First-principles data

PW91 predicts that N_O in α-quartz germanium(IV) oxide (dopant: N, 5.56%) has a calculated widest gap near the Fermi level of 1.682 eV and a calculated gap between filled and empty levels of 1.041 eV. As measured, undoped GeO2 (hexagonal, quartz type, P3121) has a band gap of 6.6 eV.

r²SCAN predicts that Sb_Se (next to 1 Hg and 3 Mg) in ordered Hg0.5Mg0.5Se (space group P63mc, #186) (1/16 substitution) (remark: doubtful: the moment doesn't fit the electron count, so bands are partly filled on this k-mesh) has a net spin moment of the cell of 0.781 μB and a largest spin moment on one atom of 0.212 μB.

r²SCAN gives aluminium arsenide (110) (8.1 Å thick film) an electron affinity of 4.1 eV. When AlAs (F-43m) is measured, the electron affinity is 3.5 eV (300 K).

GGA-PBEsol predicts that Cu_i⁰ in Pb3SSeTe (space group P3m1, #156) (periodic cell with 24 atoms) has a calculated widest gap near the Fermi level of 0.335 eV and a calculated gap between filled and empty levels of 0.000 eV.

rev-vdW-DF2 gives an atomically thin sheet of ordered GeS0.5Se0.5 (space group Pm, #6) (2 ML) (remark: doubtful) a mean electron mass of 1.81 electron masses.

PET-OMat-S (machine-learned potential) gives AuAg (space group P4/mmm, #123) a bulk modulus of 109 GPa.

r²SCAN gives Sc2Ge2Sb2Te3Se5 (space group Pm, #6) (remark: doubtful) a density of states within about 0.4 eV of the Fermi level of 0.092 states/eV per atom.

HSE06@PBE gives zinc tin trioxide (100) (space group C2/m, #12) (6.3 Å thick film) an ionization potential of 7.6 eV.

r2SCAN+rVV10 predicts that the (110) surface of C (space group Fd-3m) (8.8 Å film, hydrogen-capped) has an electron affinity of 0.7 eV.

GGA-PBE gives H_i⁰ in CuW (space group P4/mmm, #123) (periodic cell with 32 atoms) a density of states within about 0.4 eV of the Fermi level of 0.655 states/eV per atom.

GGA-PBEsol gives CsCl-type iron monoaluminide (110) (4.1 Å thick film) (remark: doubtful: it includes the strain energy of another functional's geometry) a surface energy of 2.1 J/m².

GGA-PBEsol predicts that germanium has a bulk modulus of 68 GPa. In the lab, it shows a bulk modulus of 77 GPa (diamond structure, single crystal).